* KLaHf2O6 (I-42m), neutral O vacancy (4-fold site), 40-atom host supercell, chemical potentials taken from the elemental phases: PBEsol (remark: doubtful) formation enthalpy 6.47 eV
* tetragonal strontium titanium oxide, neutral O vacancy (6-fold site), 40-atom host supercell, chemical potentials taken from the elemental phases: SevenNet-0 (machine-learned potential) formation enthalpy 4.86 eV
* In5As3Sb2 (Cm), neutral As vacancy (site 3 of 3), 30-atom host supercell, chemical potentials taken from the elemental phases: PBE (remark: doubtful: it includes the strain energy of another functional's geometry) formation enthalpy 1.47 eV
* HfZrSi2O8 (I-4m2), neutral Hf on the Si site (site 2 of 2), 36-atom host supercell, chemical potentials taken from the elemental phases: MACE-MPA-0+D3(BJ) (machine-learned potential) formation enthalpy 1.35 eV
* alpha-Si3N4 (P31c), neutral Si interstitial, 28-atom cell, Si-rich: LDA (remark: doubtful: it includes the strain energy of another functional's geometry) formation enthalpy 5.18 eV
* TiMoS2Se2 (P3m1), neutral Se vacancy (next to 3 Mo), 24-atom host supercell, chemical potentials taken from the elemental phases: r2SCAN+D3(BJ) formation enthalpy 3.38 eV
* CdI2-type magnesium diiodide, neutral Mg on the I site, supercell of 27 atoms, under iodine-rich conditions: LDA (remark: doubtful: it includes the strain energy of another functional's geometry) formation enthalpy 9.81 eV
* GaAlAs2 (P3m1), neutral Al interstitial, biaxially strained by -0.8% in the (0001) plane, supercell of 36 atoms, pure-element chemical potentials: PBE+D3(BJ) formation enthalpy 2.12 eV